Calculations on Co3Ni intermetallic (space group Pm-3m, no. 221) (at 8 GPa) with optB86b-vdW+SOC (remark: doubtful: it includes the strain energy of another functional's geometry) yield an enthalpy with the P-6m2 phase taken as zero of 8.65 meV/atom.